rSCAN gives tetragonal BaTiO₃ (remark: doubtful: it includes the strain energy of another functional's geometry) an energy per atom referenced to the Pm3̄m structure of -1.34 meV atom⁻¹.